Simulation summary

Compound  Symmetry  System  Method  Remark  Density of states within about 0.2 eV of the Fermi energy [states/eV per atom]
V3RhPt4  Amm2  at 4 GPa  OFR2  -  1.010
Fe4CoAl2  R-3m  at 4 GPa  PBEsol  doubtful: the average over energy may be far from the value at the Fermi level itself, and can even change the other way  0.845
AlNi$_{4}$Zr$_{5}$  P4/m, tetragonal  ε_[110] = -0.8%, uniaxial  LDA  -  0.716
PtTiGe  P2$_{1}$/m, monoclinic  in the VPtGe lattice  HISS+SOC  -  0.373